DFT results

Mo4WAl in C2/m
functional: SevenNet-l3i5 (machine-learned potential)
cell volume per atom: 15.8 Å³/atom

scandium copper arsenide ScCu₄As₂ in P4₂/mnm
functional: r2SCAN
cell volume per atom: 14.5 Å³/atom